* In4Te3S (space group Fmm2): HISS electron band mass 0.43 m₀
* Y2Ge5 (space group Pmmn), (100) slab, 3.9 Å film: PET-OMat-S (machine-learned potential) surface formation energy 0.79 J/m^2
* MnNi2Zn (space group I4/mmm), (100) slab, 5.6 Å film: HSE12s magnetization M 1.50 Bohr magnetons per atom
* ThSiSe (space group I4/mmm), neutral Se vacancy, 30-atom cell: DFT-r2SCAN electronic DOS in a window of about ±0.4 eV centered on the Fermi energy 0.267 states/eV per atom
* BaSr3Sb2O (space group I4mm), (100) slab, 7.4 Å film: BLYP+D3 (remark: doubtful: it includes the strain energy of another functional's geometry) surface formation energy 0.99 J/m^2
* Hf2GaN (space group P6_3/mmc), (10-10) slab, 11.0 Å film: rev-vdW-DF2 vacuum work function 4.05 eV
* FePt3 (space group P6_3/mmc), neutral vacancy on the Pt sublattice, 24-atom cell, Pt-rich: r²SCAN+rVV10 (remark: doubtful: it includes the strain energy of another functional's geometry) E_form 1.66 eV
* double perovskite Ca2OsInO6, Al at the In position, 1 in 4: DFT-HSE06 (remark: not the ground state; doubtful: two programs disagree under PBEsol) substitution energy -3.24 eV
* Nb3C2 (space group R-3c): DFT-PBEsol lowest zone-centre optic mode frequency (negative when imaginary) 159.2 cm⁻¹
* Sr2Pt4Al3Si (space group C222), Ni at the Al position (4-fold site), 1 in 9: DFT-PBEsol electronic DOS in a window of about ±0.4 eV centered on the Fermi energy 0.487 states/eV per atom
* CsLi2BiBr6 (space group R-3), (11-20) slab, 10.4 Å film: r²SCAN+rVV10 surface formation energy 0.24 J/m^2
* LiYCu2P2 (space group P-3m1), (10-10) slab, 6.8 Å film: DFT-r2SCAN vacuum work function 4.44 eV
* CaRhBi (space group Pnma), (010) slab, 9.3 Å film: DFT-HSE06 (remark: doubtful: it includes the strain energy of another functional's geometry) surface formation energy 0.78 J/m^2
* Pt12Si3Ge (space group Cm): PET-OMat-S (machine-learned potential) volume 15.3 Å³ per atom
* VRh3 (space group P6_3/mmc), (0001) slab, 12.8 Å film: OFR2 vacuum work function 5.01 eV
* Mn2AlSi (space group P4/mmm), neutral Mn vacancy, 32-atom cell: r²SCAN+rVV10 (remark: doubtful) electronic DOS in a window of about ±0.4 eV centered on the Fermi energy 0.522 states/eV per atom, spin polarization around the Fermi energy -54.51 %
* BaAg2SiSe2Te2 (space group Fmm2), (110) slab, 3.6 Å film: PBEsol+SOC ionization potential (IP) 5.19 eV
* Sr2Zn3 (space group Cmce), (110) slab, 5.0 Å film: DFT-r2SCAN average nearest-neighbour interatomic distance 2.775 angstrom, height difference between the highest and lowest nuclei in the film 4.199 angstrom, minimum atomic pair distance r_min 2.470 angstrom
* SrAu3In3 (space group Pmmn), neutral vacancy on the Au sublattice (7-fold site), 28-atom cell: DFT-r2SCAN average outward relaxation of the first-neighbor shell around the defect -0.103 angstrom, largest displacement of a host atom 0.136 angstrom
* HfZrTi3N5 (space group I4mm), C at the N position (next to 1 Hf, 4 Ti and 1 Zr), 4% C: DFT-PBEsol electronic DOS in a window of about ±0.4 eV centered on the Fermi energy 0.398 states/eV per atom
* W3Mo (space group P4/nmm): DFT-PBEsol electronic DOS in a window of about ±0.2 eV centered on the Fermi energy 0.490 states/eV per atom
* Pb3Sn2HgTe6 (space group Pm), P at the Te position (next to 5 Pb and 1 Sn), 1 in 12: DFT-HSE06 (remark: doubtful: the cells may differ in a second way, such as a distortion that only some of them made, so their differences needn't come from the stated change) electronic DOS in a window of about ±0.4 eV centered on the Fermi energy 0.241 states/eV per atom
* epsilon-Ti2N, (110) slab, 6.9 Å film: BEEF-vdW (remark: doubtful: it includes the strain energy of another functional's geometry) surface formation energy 2.47 J/m^2
* Ni2Si (space group Fm-3m), (111) surface, 6.1 Å film: DFT-r2SCAN vacuum work function 4.43 eV; vs observed: Ni2Si (Pnma): work function = 4.94 eV